Calculated properties

r2SCAN molecular dynamics run on surface obtained by adding 13.5 F atoms per nm² to pristine Si(100) with tilted dimers in p(2×2) order, one impact of a neutral 25 eV Xe atom, incidence along the normal, b = 1.30 Å to F at height 0.8 Å above the top and b = 1.50 Å to F at height 0.6 Å above the top, aimed 0.1 Å from the highest Si atom, slab at 0 K, depths referenced to the host's highest atom, positive below, negative above (remark: one trajectory, not a mean) finished: kinetic energy of the projectile (at 1.3 fs) = 25.03 eV, kinetic energy of the projectile (at 11.6 fs) = 24.90 eV, kinetic energy of the projectile (at 22.4 fs) = 23.73 eV, kinetic energy of the projectile (at 33.8 fs) = 18.69 eV, kinetic energy of the projectile (at 44.3 fs) = 10.09 eV, kinetic energy of the projectile (at 49.6 fs) = 6.44 eV